Simulation summary

When In2SeS (space group R3m, no. 160) (applied [1-100]–[0001] shear of +1.12%) is calculated with PBE+D3(BJ), the ΔE vs. the undeformed cell is 0.111 meV atom⁻¹ and the shearing stress (τ) is 0.127 GPa.
We ran GGA-PBE on Si7C3 (space group R3m, no. 160) (+0.75% isotropic strain within the (0001) plane) (remark: doubtful) and found that its ΔE vs. the undeformed cell is 0.945 meV atom⁻¹.
When Ta2Se8I (space group I422, no. 97) (+1.6% isotropic strain within the (001) plane) is calculated with GGA-PBEsol, the ΔE vs. the undeformed cell is 2.258 meV atom⁻¹ and the avg. in-plane stress (+ = tension) is 0.802 GPa.
When Hg2Zn2SeTe3 (space group Pm) (-2% biaxial strain in the (001) plane) is calculated with Stillinger-Weber (force field), the ΔE vs. the undeformed cell is 5.722 meV atom⁻¹ and the avg. in-plane stress (+ = tension) is -1.593 GPa.
We ran rev-vdW-DF2 on TaMo2ReS8 (space group Pmm2, no. 25) (-1.5% isotropic strain within the (010) plane) and found that its ΔE vs. the undeformed cell is 7.378 meV atom⁻¹ and its avg. in-plane stress (+ = tension) is -4.295 GPa.
We ran PET-MAD-S 1.6 (machine-learned potential) on PbSn4Se5 (space group I4/mmm, no. 139) (-0.8% isotropic strain within the (001) plane) and found that its ΔE vs. the undeformed cell is 1.466 meV atom⁻¹ and its avg. in-plane stress (+ = tension) is -1.079 GPa.
When InBNSb (space group R3m, no. 160) (uniaxial strain ε = +0.75% along [11-20]) is calculated with SevenNet-l3i5 (machine-learned potential), the ΔE vs. the undeformed cell is 0.152 meV atom⁻¹ and the uniaxial tensile stress (negative in compression) is 0.354 GPa.
When Pd2GeSi (space group P21/m, no. 11) (+2.25% isotropic strain within the (010) plane) is calculated with SevenNet-l3i5 (machine-learned potential), the ΔE vs. the undeformed cell is 4.070 meV atom⁻¹ and the avg. in-plane stress (+ = tension) is 1.818 GPa.
We ran Stillinger-Weber (force field) on beta-GaN (+3% (110) biaxial strain, out-of-plane dimension fixed) and found that its ΔE vs. the undeformed cell is 30.41 meV atom⁻¹ and its avg. in-plane stress (+ = tension) is 13.47 GPa.
We ran PET-MAD-S 1.6 (machine-learned potential) on AuCu3-type LaPd3 (-3% (001) biaxial strain, out-of-plane dimension fixed) and found that its ΔE vs. the undeformed cell is 27.55 meV atom⁻¹ and its avg. in-plane stress (+ = tension) is -8.606 GPa.
We ran PBE+D3(BJ) on K2Se3 (space group Cmc21, no. 36) (-3% isotropic strain within the (010) plane) and found that its ΔE vs. the undeformed cell is 6.944 meV atom⁻¹ and its avg. in-plane stress (+ = tension) is -1.344 GPa.
We ran PBEsol+D3 on 2H-SiC (space group P63mc, no. 186) (+2.4% [1-100] uniaxial strain, lateral dimensions fixed) and found that its ΔE vs. the undeformed cell is 9.254 meV atom⁻¹ and its uniaxial tensile stress (negative in compression) is 11.67 GPa.
When Zr4Mo5Fe3 (space group C2/m) (+2% uniaxial strain along [010]) is calculated with EAM (force field), the ΔE vs. the undeformed cell is 4.706 meV atom⁻¹ and the uniaxial tensile stress (negative in compression) is 4.490 GPa.
We ran GGA-PBEsol on wurtzite MgTe (space group P63mc) (-1.2% biaxial strain in the (0001) plane) and found that its ΔE vs. the undeformed cell is 1.810 meV atom⁻¹ and its avg. in-plane stress (+ = tension) is -0.721 GPa.
We ran DFT-LDA on SiGe (space group Ama2, no. 40) (uniaxial strain ε = -0.8% along [100]) and found that its ΔE vs. the undeformed cell is 0.656 meV atom⁻¹ and its uniaxial tensile stress (negative in compression) is -1.279 GPa.
We ran PET-OMat-S (machine-learned potential) on Cr3SiO8 (space group Pmmm) (+2.4% uniaxial strain along [001], other dimensions held) and found that its ΔE vs. the undeformed cell is 6.922 meV atom⁻¹ and its uniaxial tensile stress (negative in compression) is 9.377 GPa.